Simulation summary

Formula	Case	Theory	Remark	log₁₀ of the net reaction rate per surface site (s⁻¹) at 150 °C, side reactions ignored	log₁₀ of the net reaction rate per surface site (s⁻¹) at 250 °C, side reactions ignored	log₁₀ of the net reaction rate per surface site (s⁻¹) at 350 °C, side reactions ignored
amorphous SiO2 surface bearing 4.1 OH groups per nm²	reaction O-H* + Ru(chd)(CO)3 → O-Ru(CO)3(chd·H)* (Ru(chd)(CO)3 = tricarbonyl(1,3-cyclohexadiene)ruthenium) at a full inhibitor layer of butylphosphonic acid (bound by BuPO3H2 + OH* → PC4H10O3* + H2O; 3.4 per nm²), less one molecule per cell,, 1.45 nm² cell, gas at 10 Pa	transition-state theory on rev-vdW-DF2//r2SCAN+rVV10	not checked against measurements; one patch of a glass that a learned potential made; the product can fall back, so it assumes a further step that takes 1 s; the slab has a lower form; with estimated vibrations	-26.8	-24.6	-23.1